YSc3InN5 [R3m], strained +0.75% in shear between [1-100] and [0001] / GGA-PBEsol / nearest-neighbor distance averaged over all atoms: 2.265 Å / distance from indium to the closest atom in its first coordination shell: 2.289 Å / longest In–neighbour distance in the first coordination sphere: 2.336 Å
Ni4SiGe3 [Pm], -2.4% biaxial strain in the (100) plane, other dimensions held / r²SCAN / nearest-neighbor distance averaged over all atoms: 2.287 Å / distance from silicon to the closest atom in its first coordination shell: 2.240 Å / longest Si–neighbour distance in the first coordination sphere: 2.386 Å
TiNiSi4 [R-3m], uniaxial [11-20] strain of +1%, laterally clamped / GGA-PBEsol / nearest-neighbor distance averaged over all atoms: 2.354 Å / distance from titanium to the closest atom in its first coordination shell: 2.580 Å / longest Ti–neighbour distance in the first coordination sphere: 2.739 Å
RuSi2 [Fm-3m], at the lattice parameters of CoSi2 / GGA-PBEsol / nearest-neighbor distance averaged over all atoms: 2.301 Å / ⟨dNN⟩ (Ru site, 8-fold coordination): 2.301 Å
AsSbSTe2, freestanding sheet, +0.8% equibiaxial in-plane strain / DFT-LDA / nearest-neighbor distance averaged over all atoms: 2.775 Å / thickness between the outermost atoms: 6.790 Å / distance from antimony to the closest atom in its first coordination shell: 2.662 Å / longest Sb–neighbour distance in the first coordination sphere: 2.662 Å
CaGe2 (calcium digermanide) [P6_3mc], +3% biaxial strain parallel to (0001), zero out-of-plane strain / GGA-PBEsol / nearest-neighbor distance averaged over all atoms: 2.740 Å / distance from germanium to the closest atom in its first coordination shell: 2.602 Å / longest Ge–neighbour distance in the first coordination sphere: 2.602 Å
Li2MoF6 [P42/mnm], on the lattice of Li2CrF6 / GGA-PBEsol / nearest-neighbor distance averaged over all atoms: 1.937 Å / ⟨dNN⟩ (Mo site, 6-fold coordination): 1.949 Å
KInSe2 [I-42d], +2% biaxial strain parallel to (001), zero out-of-plane strain / GGA-PBE / nearest-neighbor distance averaged over all atoms: 2.830 Å / distance from potassium to the closest atom in its first coordination shell: 3.393 Å / longest K–neighbour distance in the first coordination sphere: 3.393 Å
BAsO4 [P3121], on the lattice of BPO4 / r²SCAN / nearest-neighbor distance averaged over all atoms: 1.494 Å / ⟨dNN⟩ (As site, 4-fold coordination): 1.679 Å
NaAlTe2 [I4/mcm], -1.5% biaxial strain parallel to (001), zero out-of-plane strain / GGA-PBEsol / nearest-neighbor distance averaged over all atoms: 2.830 Å / distance from tellurium to the closest atom in its first coordination shell: 2.643 Å / longest Te–neighbour distance in the first coordination sphere: 2.643 Å
AlTaN2O [C2/m], +2.4% biaxial strain parallel to (001), zero out-of-plane strain / GGA-PBEsol / nearest-neighbor distance averaged over all atoms: 1.941 Å / distance from oxygen to the closest atom in its first coordination shell: 1.996 Å / longest O–neighbour distance in the first coordination sphere: 1.996 Å
Pd6Ge2Si [P-62m], +3.6% biaxial strain in the (0001) plane, other dimensions held / GGA-PBE / nearest-neighbor distance averaged over all atoms: 2.588 Å / distance from silicon to the closest atom in its first coordination shell: 2.500 Å / longest Si–neighbour distance in the first coordination sphere: 2.690 Å
Cs2S3 (dicesium trisulfide) [Cmc2_1], +2% biaxial strain parallel to (010), zero out-of-plane strain / GGA-PBEsol / nearest-neighbor distance averaged over all atoms: 2.612 Å / distance from sulfur to the closest atom in its first coordination shell: 2.091 Å / longest S–neighbour distance in the first coordination sphere: 2.091 Å
Mn2NiS2Se [P3m1], +2% biaxial strain in the (11-20) plane, other dimensions held / GGA-PBEsol (remark: doubtful) / nearest-neighbor distance averaged over all atoms: 2.436 Å / distance from nickel to the closest atom in its first coordination shell: 2.303 Å / longest Ni–neighbour distance in the first coordination sphere: 2.309 Å
CdHgTe2 [P3m1], uniaxial [11-20] strain of +1%, laterally clamped / GGA-PBEsol / nearest-neighbor distance averaged over all atoms: 2.821 Å / distance from tellurium to the closest atom in its first coordination shell: 2.818 Å / longest Te–neighbour distance in the first coordination sphere: 2.832 Å
LiZn3 [I4/mmm], at the lattice parameters of LiCu3 / GGA-PBE / nearest-neighbor distance averaged over all atoms: 2.580 Å / ⟨dNN⟩ (Zn site, 12-fold coordination): 2.586 Å
TiIn [P4/mmm], uniaxial [100] strain of +1.5%, laterally clamped / GGA-PBEsol / nearest-neighbor distance averaged over all atoms: 2.958 Å / distance from indium to the closest atom in its first coordination shell: 2.958 Å / longest In–neighbour distance in the first coordination sphere: 3.002 Å
SnCdSTe [R3m], on the lattice of PbCdSTe / GGA-PBE (remark: doubtful) / nearest-neighbor distance averaged over all atoms: 2.877 Å
SnZnS2, freestanding sheet / r²SCAN / nearest-neighbor distance averaged over all atoms: 2.423 Å / thickness between the outermost atoms: 4.777 Å / unit-cell edge length a: 3.827 Å / ⟨dNN⟩ (S site, 3-fold coordination): 2.423 Å
MoO3, sheet, +1% biaxial strain in its plane / GGA-PBEsol / nearest-neighbor distance averaged over all atoms: 1.763 Å / thickness between the outermost atoms: 6.205 Å / distance from molybdenum to the closest atom in its first coordination shell: 1.673 Å
MnFeAs [P-62m], +2% biaxial strain in the (0001) plane, other dimensions held / GGA-PBEsol / nearest-neighbor distance averaged over all atoms: 2.419 Å / distance from arsenic to the closest atom in its first coordination shell: 2.347 Å / longest As–neighbour distance in the first coordination sphere: 2.561 Å
ScTaO4 (scandium tantalate) [P-4m2] / DFT-LDA (remark: doubtful) / nearest-neighbor distance averaged over all atoms: 1.994 Å / distance from tantalum to the closest atom in its first coordination shell: 1.959 Å / longest Ta–neighbour distance in the first coordination sphere: 1.959 Å
BaScInSi2 [Cmmm], +2.4% biaxial strain parallel to (001), zero out-of-plane strain / GGA-PBE / nearest-neighbor distance averaged over all atoms: 2.831 Å / distance from scandium to the closest atom in its first coordination shell: 2.813 Å / longest Sc–neighbour distance in the first coordination sphere: 2.890 Å
VS2 [P-3m1], +3.6% biaxial strain in the (0001) plane, other dimensions held / PBE+D3(BJ) / nearest-neighbor distance averaged over all atoms: 2.361 Å / distance from vanadium to the closest atom in its first coordination shell: 2.361 Å / longest V–neighbour distance in the first coordination sphere: 2.361 Å